Simulation summary

[r²SCAN+rVV10//rev-vdW-DF2] loss of one N atom from adsorbed NH2N to the W(110) surface, leaving NH2* and N* (remark: not checked against measurements): reaction energy for separately adsorbed reactants and products = -2.12 eV
[rev-vdW-DF2] the reaction BH2OH* → BHOH* + H* on Mo(110) (remark: not checked against measurements): reaction energy for separately adsorbed reactants and products = -0.05 eV